DFT results

Calculations on monoclinic Zr3Nb2O10 (C2/m) with GGA-PBE yield a calculated band gap of 0.00 eV. Calculations on a 2D form of AsSbSe3 with GGA-PBEsol yield a calculated band gap of 0.59 eV. With GW (G0W0 from PBE), we obtain for monoclinic Mo4Se7Te (Pm) ((001) biaxial strain, ε = +4.5%) a calculated band gap of 0.66 eV. Calculations on trigonal Mo2S2SeTe (P3m1) with GW (G0W0 from PBE) yield a calculated band gap of 0.80 eV. Calculations on orthorhombic PtAgCuAl (Pmmm) with r²SCAN yield a calculated band gap of 0.00 eV. With GGA-PBE, we obtain for Hf2ZrSnO8 (Cmmm) (at 3 GPa) a calculated band gap of 2.78 eV. With GW (G0W0 from PBE), we obtain for trigonal BaSr2S3 (P-3m1) a calculated band gap of 3.67 eV. With GGA-PBE, we obtain for perovskite YCrO3 (-1.5% biaxial strain parallel to (001), zero out-of-plane strain) (remark: not the ground state) a calculated band gap of 1.15 eV. With r²SCAN, we obtain for Y3InN4 (R-3m) (+2.4% biaxial strain in the (0001) plane) a calculated band gap of 1.37 eV. Calculations on orthorhombic ScVGaAs (Pmn21) (at 16 GPa) with r²SCAN yield a calculated band gap of 0.00 eV. With mBJ, we obtain for rhombohedral Sc3Al2N5 (R-3m) ((0001) biaxial strain, ε = +2.4%) a calculated band gap of 1.42 eV. With GGA-PBEsol, we obtain for cubic K2AgGaH6 (Fm-3m) (at 3 GPa) a calculated band gap of 0.00 eV.